Computed values

Compound	Space group	System	Functional	Remark	Mean initial-state Si 2p binding energy shift of 2 atoms at 1.6 Å from the defect centre, relative to the pristine crystal [eV]	Mean initial-state Si 2p binding energy shift of 4 atoms at 3.0 Å from the defect centre, relative to the pristine crystal [eV]	Mean initial-state Si 2p binding energy shift of 2 atoms at 3.3 Å from the defect centre, relative to the pristine crystal [eV]	Mean initial-state Si 2p binding energy shift of 4 atoms at 4.0 Å from the defect centre, relative to the pristine crystal [eV]	Mean initial-state Si 2p binding energy shift of 2 atoms at 4.1 Å from the defect centre, relative to the pristine crystal [eV]	Mean initial-state Si 2p binding energy shift of 2 atoms at 5.1 Å from the defect centre, relative to the pristine crystal [eV]
diamond cubic elemental silicon	Fd-3m	complex formed by a F interstitial and a F interstitial, charge 0	r2SCAN meta-GGA	such values missed their lab check; one k-point can split like atoms by about 0.3 eV; the frozen core may make Si's shifts 10 to 20% too large	1.01	-0.03	-0.31	0.08	0.01	-0.20